orthorhombic Cs3H2F in Immm, No. 71 by r²SCAN+D3(BJ)-ATM → enthalpy of formation -1.16 eV per atom
tetragonal CoNi4Cu in P4/mmm, No. 123 by r2SCAN → enthalpy of formation 0.02 eV per atom
monoclinic HfNb2Se6 in C2/m, No. 12, nanosheet, 1L by r²SCAN+SOC (remark: doubtful: it includes the strain energy of another functional's geometry) → enthalpy of formation -1.11 eV per atom
hexagonal NbMo2C3 in P-62c, No. 190 by OFR2 → enthalpy of formation -0.27 eV per atom
tetragonal ZrW4Mo5 in P4/mmm, No. 123 by MACE-MPA-0 (machine-learned potential) → enthalpy of formation -0.02 eV per atom
orthorhombic Ti2NbSn in Cmcm, No. 63 by r2SCAN → enthalpy of formation -0.36 eV per atom
tetragonal TiAuAl in I4mm, No. 107 by HSE06 (remark: doubtful: it includes the strain energy of another functional's geometry) → enthalpy of formation -0.45 eV per atom
monoclinic Ba2Bi2O2Te3 in C2/m, No. 12 by OFR2 (remark: doubtful: it includes the strain energy of another functional's geometry) → enthalpy of formation -1.48 eV per atom
HfTi3Cu2 in P4mm by MACE-MPA-0 (machine-learned potential) → enthalpy of formation -0.11 eV per atom
monoclinic Ir2Cu3Al5 in C2/m, No. 12 by r2SCAN → enthalpy of formation -0.52 eV per atom
monoclinic Ca3Au4Ge2 in C2/m, No. 12 by PBEsol → enthalpy of formation -0.71 eV per atom
cubic Hf3VN4 in Pm-3m, No. 221 by r²SCAN+D3(BJ) (remark: not the ground state) → enthalpy of formation -1.83 eV per atom